DFT results

r2SCAN+rVV10 predicts that one CO molecule in regular-density glassy SiO2 (structure created by bond switching) (at one cell's lowest site, centred 3 Å from the nearest atom of the undisturbed glass, closest contact C to O 2.97 Å, at rest) (remark: the glass is a bond-switching model) has a q_Bader(molecule) of 0.00 e, an intramolecular bond distance of 1.136 angstrom, a max. glass-atom displacement of 0.04 angstrom and a glass-network distortion energy ΔE_dist of 0.01 eV.